First-principles data

According to r2SCAN, Al-site Cu at the coincidence interface of NiAl(110) on O-terminated α-quartz SiO<sub>2</sub>(0001) (substituting for Al 3.3 Å from the interface plane, one solute atom per 1.74 nm², matched at 15:8 surface cells, rotated by 30°, SiO<sub>2</sub> strained by 2.9% and 0.8%) (remark: not checked against measurements; an idealized interface, with no sites tried inside the SiO2; the partner has distorted) has a segregation energy from a substitutional site in bulk NiAl (negative if bound) of -0.03 eV. At the r2SCAN-D4//ωB97X-D3(BJ) level, gaseous AlH2Br (name: bromodihydridoaluminium) (remark: not checked against measurements) shows a vertical electron affinity of 0.38 eV, an adiabatic electron affinity of 0.88 eV and an anion vertical detachment energy of 1.73 eV. According to RPBE//rev-vdW-DF2, CH<sub>2</sub>OH(ads) on Br-precovered Mo(110) with an Br areal density of 6.2 × 10^14 cm⁻² (supercell area of 1.12 nm²) (remark: the same calculation in rev-vdW-DF2 missed its lab check on clean surfaces) has a formation energy (against CH4(g), H2O(g) and H2(g)) of 2.01 eV and a change in adsorption energy from the clean surface (positive if weaker) of 0.68 eV. At the RPBE//rev-vdW-DF2 level, N<sub>2</sub>* cracking to 2 atomic N* on a NiAl(110) slab with an Al/Ni mixed termination (remark: the reactant is unbound in this method, so this means little) shows an activation barrier from the adsorbed reactant of 2.43 eV.